a free-standing (101) film of 5 cation layers cut from tetragonal (P42/nmc) ZrO2, indexed on a 3.6 × 3.6 × 5.2 Å cell, at -3% biaxial strain, bare; r2SCAN+rVV10 (remark: this method missed its lab check); change from the bulk in the spacing between cation layers 1 and 2 (counted from the surface, mean of both faces): -7.4 %; change from the bulk in the spacing between cation layers 2 and 3 (counted from the surface, mean of both faces): -5.5 %
unsupported 8-cation-layer (110) slab cleaved from ferroelectric o-Hf0.5Zr0.5O2 (Pca21), polar axis along c, alternating Hf and Zr planes, clean surfaces; r2SCAN+rVV10 (remark: this method missed its lab check); change from the bulk in the spacing between cation layers 1 and 2 (counted from the surface, mean of both faces): -17.8 %; change from the bulk in the spacing between cation layers 2 and 3 (counted from the surface, mean of both faces): 8.1 %; change from the bulk in the spacing between cation layers 3 and 4 (counted from the surface, mean of both faces): -5.9 %; change from the bulk in the spacing between cation layers 4 and 5 (counted from the surface, mean of both faces): 3.5 %
a free-standing (100) film of 8 cation layers cut from polar orthorhombic (Pca21) HfO2, polar axis c, with 2 × (O replaced by 2 F) on each face per 25 Å² cell; r2SCAN+rVV10 (remark: not checked against measurements); change from the bulk in the spacing between cation layers 1 and 2 (counted from the surface, mean of both faces): 0.9 %; change from the bulk in the spacing between cation layers 2 and 3 (counted from the surface, mean of both faces): 0.0 %; change from the bulk in the spacing between cation layers 3 and 4 (counted from the surface, mean of both faces): 0.0 %; change from the bulk in the spacing between cation layers 4 and 5 (counted from the surface, mean of both faces): 0.0 %